trigonal Mo2SiSe4S2 (P-3m1); r²SCAN+rVV10; E_f -0.72 eV per atom
orthorhombic gallium orthovanadate (GaVO4) (Cmcm), temperature: 300; hybrid DFT (HSE06); largest principal value of the lattice thermal conductivity tensor at room temperature (HSE06, phonon BTE) 14.04 W m-1 K-1; average lattice thermal conductivity without isotope scattering at room temperature from the Boltzmann transport equation using HSE06 11.22 W m-1 K-1; Γ_4ph/Γ_total of heat-carrying modes (300 K, BTE, HSE06) 4.0 %; phonon mean free path at 50% cumulative lattice thermal conductivity at room temperature (BTE, HSE06) 47.0 nm; κ_lat (a axis, 300 K, HSE06 BTE) 14.04 W m-1 K-1; bb component of the lattice thermal conductivity tensor at room temperature (BTE with HSE06 force constants) 10.64 W m-1 K-1
tetragonal K4OBr2 (I4/mmm); r²SCAN+rVV10; net magnetic moment μ 0.00 μ_B/atom
BeCrO4 (I-4); r²SCAN+U; shear modulus G 16 GPa; elastic modulus (E) 34 GPa